Simulation summary

Q: What does r2SCAN give for a (3 0 1)-oriented Ga2Al3BiSb3As surface in P1, no. 1?
A: The E_surf is 0.60 J m-2.

Task: estimate the r²SCAN, from the optical spectrum result for Ti6ON in P-31c, no. 163.
Answer: conduction-electron plasma energy 2.17 eV

Task: estimate the r2SCAN result for Ti4SbN4 in I4/mmm, no. 139.
Answer: E_f -1.63 eV atom⁻¹

Q: What does HSE06 give for NaCdPO4 in Pnma, no. 62?
A: The calculated bandgap energy is 4.97 eV.